Simulation summary

A top Sc atom (originally bonded to 6 F) carrying 2 Cl (the surface has 2 F fewer) on hexacoordinate site on the (100) face of ScF3 (in-plane supercell area: 1.62 nm2) was studied in r2SCAN+rVV10, where its Bader charge of the Sc atom equals 2.21 e, its net Bader charge of all ligands equals -1.43 e, its distance the Sc atom is displaced outwards equals -0.28 angstrom, its shortest Sc–surface bond length equals 2.02 angstrom and its number of bonds still linking the Sc atom to the surface equals 4.